1. Y2Rh2Bi (P4/mbm, #127): DFT-r2SCAN minimum Rh–Rh interatomic distance 2.84 Å, shortest Y–Rh bond length 2.84 Å, shortest Rh–Bi bond length 3.00 Å
2. Ti2VCo (Fm-3m, #225): DFT-r2SCAN PDOS(EF) of titanium 3d orbitals per eV per atom of Ti 0.90, PDOS(EF) of vanadium 3d orbitals per eV per atom of V 0.57, PDOS(EF) of cobalt 3d orbitals per eV per atom of Co 0.39
3. C12H15NO2 (P2_1, #4): r2SCAN+rVV10 shifted to the HSE06 gap index of refraction along b at a wavelength of 589 nm 1.61, n (λ = 589 nm, E at 16° to a) 1.76, n(589 nm) at 24° from c 1.85
4. Zr6PtIn2 (P-62m, #189): DFT-r2SCAN average Zr Bader charge 0.97 e, average Pt Bader charge -2.60 e, average In Bader charge -1.60 e